| Crystal | Symmetry | Case | Theory | Surface energy [J/m2] |
|---|---|---|---|---|
| Ti5VC3 | C2/m | (11-1) surface | r²SCAN | 2.85 |